Simulation summary

MnPd<sub>2</sub>Zn (space group I4/mmm) was studied in r2SCAN meta-GGA, where its formation enthalpy equals -0.57 eV atom⁻¹. Within r2SCAN meta-GGA, Na<sub>2</sub>Nb<sub>2</sub>MoO<sub>6</sub> (space group C222<sub>1</sub>) is found to have a formation enthalpy of -2.47 eV atom⁻¹. Within r2SCAN meta-GGA, NiGa<sub>3</sub> (space group P-3m1) is found to have a formation enthalpy of -0.22 eV atom⁻¹. Within r2SCAN meta-GGA, Ba<sub>20</sub>Bi<sub>3</sub>Sc<sub>8</sub>O<sub>28</sub> (space group P4/mmm) is found to have a formation enthalpy of -3.00 eV atom⁻¹. Within r2SCAN meta-GGA, Ga(OH)<sub>2</sub>F (space group Cc) is found to have a formation enthalpy of -1.75 eV atom⁻¹. Mg<sub>8</sub>Cd<sub>7</sub>Sn<sub>16</sub>GeP<sub>32</sub> (space group P-4) was studied in HSEsol, where its formation enthalpy equals -0.23 eV atom⁻¹. Mg5InAl9Te20 (space group I-4) was studied in r2SCAN+rVV10, where its formation enthalpy equals -0.68 eV atom⁻¹. Within GGA-PBEsol, Ca<sub>3</sub>Cu<sub>4</sub>Si<sub>2</sub> (space group Cmmm) is found to have a formation enthalpy of -0.24 eV atom⁻¹. Within r2SCAN0, Ca<sub>15</sub>CuO<sub>16</sub> (space group C2/m) is found to have a formation enthalpy of -3.04 eV atom⁻¹. Y<sub>7</sub>AlSi<sub>8</sub>O<sub>28</sub> (space group P2) was studied in PBE0, where its formation enthalpy equals -3.32 eV atom⁻¹. K3Dy(AsO4)2 (space group P-3m1) was studied in HSE06 hybrid DFT, where its formation enthalpy equals -2.10 eV atom⁻¹. AsTe<sub>2</sub> (space group C2/m) was studied in r2SCAN+D4, where its formation enthalpy equals 0.07 eV atom⁻¹. Within r2SCAN+U, Mg<sub>3</sub>Co<sub>3</sub>(AsO<sub>4</sub>)<sub>4</sub> (space group P2<sub>1</sub>/c) is found to have a formation enthalpy of -1.84 eV atom⁻¹. TaNb<sub>2</sub>N<sub>3</sub> (space group P-6m2) was studied in r2SCAN meta-GGA, where its formation enthalpy equals -1.33 eV atom⁻¹. Within r2SCAN meta-GGA, Sr<sub>2</sub>Pd<sub>5</sub>Pt<sub>2</sub>CuSi<sub>8</sub> (space group C2) is found to have a formation enthalpy of -0.61 eV atom⁻¹. zirconium tungstate (space group P2<sub>1</sub>/m) was studied in r2SCAN+rVV10, where its formation enthalpy equals -2.61 eV atom⁻¹. caesium tungstate (space group Pnma) was studied in r2SCAN meta-GGA, where its formation enthalpy equals -2.38 eV atom⁻¹. Within HSE06 hybrid DFT, PbCu<sub>2</sub>S<sub>3</sub> (space group Cc) is found to have a formation enthalpy of -0.27 eV atom⁻¹. RbRhS<sub>2</sub> (space group R-3m) was studied in r2SCAN+rVV10, where its formation enthalpy equals -0.93 eV atom⁻¹. Within r2SCAN meta-GGA, Ba<sub>6</sub>La<sub>2</sub>Al<sub>4</sub>O<sub>15</sub> (space group Cmc2<sub>1</sub>) is found to have a formation enthalpy of -3.27 eV atom⁻¹. LaTaO4 (space group Cmc21) was studied in r2SCAN meta-GGA, where its formation enthalpy equals -3.52 eV atom⁻¹. Lu<sub>3</sub>Mg<sub>2</sub>Ga<sub>2</sub>TaO<sub>12</sub> (space group I4<sub>1</sub>/a) was studied in r2SCAN meta-GGA, where its formation enthalpy equals -3.10 eV atom⁻¹. Within r2SCANh, Li<sub>11</sub>CuZr<sub>4</sub>Nb<sub>4</sub>Te<sub>8</sub>O<sub>48</sub> (space group P1) is found to have a formation enthalpy of -2.11 eV atom⁻¹. RbBiO<sub>2</sub> (space group C2/c) was studied in HSE06 hybrid DFT, where its formation enthalpy equals -1.29 eV atom⁻¹. Within r2SCANh, Cu<sub>16</sub>Zn<sub>7</sub>PdSi<sub>8</sub>Te<sub>16</sub>S<sub>16</sub> (space group P2) is found to have a formation enthalpy of -0.44 eV atom⁻¹. Mg<sub>2</sub>FeTi<sub>3</sub>N<sub>6</sub> (space group P2<sub>1</sub>/m) was studied in r2SCAN meta-GGA, where its formation enthalpy equals -1.38 eV atom⁻¹. Within r2SCAN meta-GGA, Sc2RhAu2 (space group I4/mmm) is found to have a formation enthalpy of -0.89 eV atom⁻¹. AlTaO4 (space group Cmmm) was studied in r2SCAN meta-GGA, where its formation enthalpy equals -3.16 eV atom⁻¹. GeSi<sub>4</sub>C<sub>5</sub> (space group P2<sub>1</sub>) was studied in r2SCAN meta-GGA, where its formation enthalpy equals -0.15 eV atom⁻¹. Co<sub>2</sub>Ni<sub>3</sub>P<sub>3</sub> (space group I4/mmm) was studied in r2SCAN meta-GGA, where its formation enthalpy equals -0.48 eV atom⁻¹. Y<sub>3</sub>ZrTiSn<sub>3</sub> (space group P-6c2) was studied in r2SCAN meta-GGA, where its formation enthalpy equals -0.72 eV atom⁻¹. Within r2SCAN+rVV10, Cs<sub>5</sub>As<sub>3</sub>O<sub>10</sub> (space group P4<sub>1</sub>2<sub>1</sub>2) is found to have a formation enthalpy of -1.84 eV atom⁻¹.